Q: What does DFT (r2SCAN) give for the (110) surface of Ti8AlC4 (space group I4/m)?
A: The WF is 3.39 eV.

Q: What does DFT (r2SCAN) give for the (10-10) surface of Ti3MoGa2 (space group P-3m1)?
A: The WF is 3.98 eV.

Q: What does DFT (r2SCAN) give for the VHoB4 (211) surface (space group Pbam, #55)?
A: The WF is 3.98 eV.

Q: What does DFT (r2SCAN) give for the AuBa (101) surface (space group Pnma, #62)?
A: The WF is 2.21 eV.

Q: What does DFT (r2SCAN) give for the (11-20) surface of Fe3Co4Ge2 (space group P-3m1)?
A: The WF is 4.75 eV.

Task: estimate the r2SCAN+rVV10 result for the TiAsTe (010) surface (space group Immm, #71).
Answer: WF 5.00 eV

Task: estimate the DFT (r2SCAN) result for the Co2GeP (210) surface (space group P21/c, #14) (NSP calculation).
Answer: WF 4.95 eV

Task: estimate the DFT (r2SCAN) result for the W3Ta (110) surface (space group Immm, #71).
Answer: WF 4.40 eV

Q: What does DFT (r2SCAN) give for the (0001) surface of Hf2AlB6 (space group P6/mmm)?
A: The WF is 4.72 eV.

Task: estimate the DFT (r2SCAN) result for the (20-3) surface of Th4Ge3N2 (space group C2/m).
Answer: WF 3.59 eV

Task: estimate the DFT (r2SCAN) result for the FeMo2B2 (211) surface (space group P4/mbm, #127).
Answer: WF 4.48 eV

Task: estimate the DFT (r2SCAN) result for the PtNbGe (012) surface (space group Pnma, #62).
Answer: WF 4.52 eV

Task: estimate the DFT (r2SCAN) result for the Al16Pd7Ti6 (100) surface (space group Fm-3m, #225).
Answer: WF 4.48 eV

Task: estimate the DFT (r2SCAN) result for the Ni4La3Si4 (015) surface (space group Immm, #71) (NSP calculation).
Answer: WF 3.66 eV

Q: What does DFT (r2SCAN) give for the Co2Sc3Ge3 (010) surface (space group Cmcm, #63)?
A: The WF is 3.41 eV.

Task: estimate the r2SCAN+rVV10 result for the VTiP (001) surface (space group Pnma, #62).
Answer: WF 4.21 eV